First-principles data

compound; space group; method; absorption of a small sphere in water (400 to 700 nm) [μm²/μm³]; absorption of a small sphere in water (700 to 1350 nm) [μm²/μm³]
Pd2BiAs; R-3m; DFT-r2SCAN; 16; 3.9
Ca2Ag5Zn; #63; DFT-r2SCAN; 30; 3.0
Mg4NiSn; Immm; DFT-r2SCAN; 10; 2.8
Tc5Si3; #140; DFT-r2SCAN; 12; 4.4
In5Bi; R32; DFT-r2SCAN; 5.0; 1.3
YCoNiB2; I-4m2; DFT-r2SCAN; 18; 7.0
ScZn4Ga2; #65; DFT-r2SCAN; 10; 4.3
Ca4Ga3Sn; #25; DFT-r2SCAN; 19; 7.4
ZrRh5In2; #139; DFT-r2SCAN; 13; 3.3
LaMg6Sn6; #71; DFT-r2SCAN; 11; 3.6
Tb3ReB7; #63; DFT-r2SCAN; 12; 5.7
Ti6BN3; #11; DFT-r2SCAN; 14; 5.5
Rh2TaIn; I4/mmm; DFT-r2SCAN; 8.7; 4.2
Ba2HoReO6; #225; DFT-r2SCAN; 0.27; 9.6
Ta4BC2; #63; DFT-r2SCAN; 14; 3.9
Y3CuAl2; #123; DFT-r2SCAN; 14; 5.0